Simulation summary

compound	space group	system	theory	nearest H–N separation [Å]	distance between the H atom and the closest N site of the perfect lattice [Å]	site-to-site distance d for the H jump [Å]
Ta₄N₅	I4/m, tetragonal	interstitial H diffusion, highest-energy TS for 3D migration, H neighbors: 2 N	r2SCAN meta-GGA	1.33	1.46	1.11